{"compound": "amorphous Ga-Zn mixed oxide with a molar Ga-to-Zn ratio of 5:1", "system": "O vacancy (charge +1; the missing O was bonded to 2 Ga and 1 Zn; nearest metals Ga at 1.6 Å, Zn at 2.0 Å, Ga at 2.5 Å, Ga at 2.8 Å and Ga at 3.2 Å)", "method": "HSE06", "remark": "not checked against measurements; a learned potential made the glass", "ΔE vs. the mean of the q+1 and q−1 charge states (state q never stable if ΔE > 0) [eV]": 0.79}
{"compound": "amorphous indium gallium zinc oxide with an atomic ratio of In:Ga:Zn = 2:1:3", "system": "O vacancy (charge +1; the missing O was bonded to 3 In and 1 Zn; nearest metals In at 2.3 Å, In at 2.4 Å, Zn at 2.5 Å, In at 2.8 Å and Ga at 3.0 Å)", "method": "HSE06", "remark": "not checked against measurements; a learned potential made the glass", "ΔE vs. the mean of the q+1 and q−1 charge states (state q never stable if ΔE > 0) [eV]": 1.28}
{"compound": "reduced-density amorphous InGaZnO₄ (ρ = 4.75 g cm⁻³)", "system": "O vacancy (charge +1; the missing O was bonded to 3 In; nearest metals In at 2.0 Å, In at 2.3 Å, In at 2.4 Å, Ga at 3.3 Å and Ga at 3.7 Å)", "method": "HSE06", "remark": "not checked against measurements; a learned potential made the glass", "ΔE vs. the mean of the q+1 and q−1 charge states (state q never stable if ΔE > 0) [eV]": 0.89}
{"compound": "amorphous In-Ga-Zn oxide (In:Ga:Zn = 1:2:1)", "system": "O vacancy (charge +1; the missing O was bonded to 1 In, 1 Ga and 1 Zn; nearest metals Ga at 1.9 Å, Zn at 2.3 Å, In at 2.5 Å, Ga at 3.2 Å and Zn at 3.2 Å)", "method": "HSE06", "remark": "not checked against measurements; a learned potential made the glass", "ΔE vs. the mean of the q+1 and q−1 charge states (state q never stable if ΔE > 0) [eV]": 0.58}
{"compound": "amorphous indium gallium zinc oxide with an atomic ratio of In:Ga:Zn = 1:1:4", "system": "O vacancy (charge +1; the missing O was bonded to 1 In and 2 Zn; nearest metals Zn at 1.6 Å, Zn at 1.7 Å, Zn at 2.7 Å, In at 3.0 Å and In at 3.1 Å)", "method": "HSE06", "remark": "not checked against measurements; a learned potential made the glass; it may ionize in a larger cell", "ΔE vs. the mean of the q+1 and q−1 charge states (state q never stable if ΔE > 0) [eV]": 0.36}
{"compound": "amorphous Ga-Zn mixed oxide with a molar Ga-to-Zn ratio of 1:1", "system": "O vacancy (charge +1; the missing O was bonded to 1 Ga and 3 Zn; nearest metals Ga at 1.8 Å, Zn at 2.1 Å, Zn at 2.7 Å, Ga at 2.8 Å and Zn at 3.1 Å)", "method": "HSE06", "remark": "not checked against measurements; a learned potential made the glass", "ΔE vs. the mean of the q+1 and q−1 charge states (state q never stable if ΔE > 0) [eV]": 0.59}